DFT results

Ge4Si3C in Pm, -3.6% biaxial strain parallel to (100)
functional: SCAN
density of states within about 0.2 eV of the Fermi level: 0.143 states/eV per atom

AuInAs2 in P2/m
functional: HSE03
density of states within about 0.2 eV of the Fermi level: 0.321 states/eV per atom

InCu5Te in P4/mmm
functional: OFR2
density of states within about 0.2 eV of the Fermi level: 0.278 states/eV per atom

Ru2Ni3Ag in P4/mmm, on the lattice of Fe2Ni3Ag
functional: DFT (PBEsol)
density of states within about 0.2 eV of the Fermi level: 1.244 states/eV per atom

ordered Pd2In0.5Ga0.5Al2 in C2/m, uniaxial ε_[001] = -3%, ε⊥ = 0
functional: SOGGA
density of states within about 0.2 eV of the Fermi level: 0.246 states/eV per atom
energy relative to the unstrained cell: 10.72 meV/atom
uniaxial stress, positive in tension: -7.173 GPa

Mo5Ta in Cmmm, at 10 gigapascals
functional: WC
density of states within about 0.2 eV of the Fermi level: 0.500 states/eV per atom

AlGa2Ir3 in P4/mmm, (001)-plane biaxial strain: +1.5%, cell clamped out of plane
functional: TM
remark: doubtful: the average over energy may be far from the value at the Fermi level itself, and can even change the other way
density of states within about 0.2 eV of the Fermi level: 0.430 states/eV per atom

CaGe2Zn2 in I4/mmm, at the lattice parameters of CaCu2Zn2
functional: DFT (r2SCAN)
density of states within about 0.2 eV of the Fermi level: 0.240 states/eV per atom
Drude plasma energy (mean over directions): 4.141 eV
Drude plasma energy (in the basal plane): 4.359 eV
Drude plasma energy (along c): 3.667 eV
resistivity times mean free path, ρλ (mean over directions): 23.18 10⁻¹⁶ Ω m²
resistivity times mean free path, ρλ (in the basal plane): 21.99 10⁻¹⁶ Ω m²

SrZn2CdGa in I4mm
functional: DFT (r2SCAN)
density of states within about 0.2 eV of the Fermi level: 0.412 states/eV per atom
Drude plasma energy (mean over directions): 5.672 eV
Drude plasma energy (in the basal plane): 5.522 eV
Drude plasma energy (along c): 5.961 eV
resistivity times mean free path, ρλ (mean over directions): 12.94 10⁻¹⁶ Ω m²
resistivity times mean free path, ρλ (in the basal plane): 12.50 10⁻¹⁶ Ω m²

Al4Cu5Ta in P4/mmm
functional: hybrid DFT (HSE06)
density of states within about 0.2 eV of the Fermi level: 0.188 states/eV per atom

ZnPd5Se in P4/mmm
functional: DFT (r2SCAN)
density of states within about 0.2 eV of the Fermi level: 0.281 states/eV per atom

Ga2CuCo in I-4m2
functional: PBEsol+SOC
density of states within about 0.2 eV of the Fermi level: 0.370 states/eV per atom